First-principles data

formula & system & functional & remark & transition level above valence band of β-Ga2O3 (+1/0) [eV] \\
\hline
O vacancy near the amorphous Al2O3/β-Ga2O3(-201) interface & distance to interface 2 = 0.7 Å, in a-Al2O3, nearest neighbors 2 × Al, 2 × Ga & r²SCAN & one site in one model; a metastable level in HSE06; the same calculation in HSE06 missed its lab check & 2.83 \\